Computed values

| compound | symmetry | system | theory | remark | overall reaction energy per removed atom [eV] |
|---|---|---|---|---|---|
| β-phase ZrF₄(100) | - | reaction Zr* + 4 F* + 4 NH3(g) → Zr vacancy + Zr(NH2)4(g) + 4 HF(g) at a top Zr atom (originally bonded to 6 F), periodic surface cell, 1.54 nm² in area | HSE06-D3(BJ)//r2SCAN+rVV10 | r2SCAN+rVV10 missed its lab check on which materials etch | 8.07 |
| bulk HfF4 | C2/c | etch reaction HfF4(s) + 2 CH4(g) → HfF2(CH3)2(g) + 2 HF(g) | rev-vdW-DF2//r2SCAN+rVV10 | only r2SCAN+rVV10 has a lab check's verdict | 6.55 |
| fluorinated α-Al2O3(0001), with 15.3 F per nm² | - | reaction Al* + 3 F* + NH3(g) → Al vacancy + AlF3(NH3)(g) at a top Al atom (originally bonded to 3 O and 3 F), 1.37 nm² cell | HSE06-D3(BJ)//r2SCAN+rVV10 | not checked against measurements | 2.79 |
| CaF₂(111) | - | reaction Ca* + 2 F* + Al(CH3)3(g) → Ca vacancy + CaF(CH3)(g) + AlF(CH3)2(g) at a top Ca atom (originally bonded to 7 F), periodic surface cell, 1.52 nm² in area | RPBE//r2SCAN+rVV10 | r2SCAN+rVV10 missed its lab check on which materials etch | 5.34 |